Calculated properties

Cs1 Mg4 P3 (space group P4/mmm) | r²SCAN+rVV10 | ρ$_{calc}$ 2.70 g/cm³ | E$_{hull}$ (compound itself excluded from the hull) -1 meV/atom | energy of cohesion 3.15 eV atom⁻¹
Se4 Sr3 Zn1 (space group P$\bar{4}$3m) | r²SCAN+rVV10 | ρ$_{calc}$ 3.76 g/cm³ | E$_{hull}$ (compound itself excluded from the hull) 371 meV/atom | energy of cohesion 3.92 eV atom⁻¹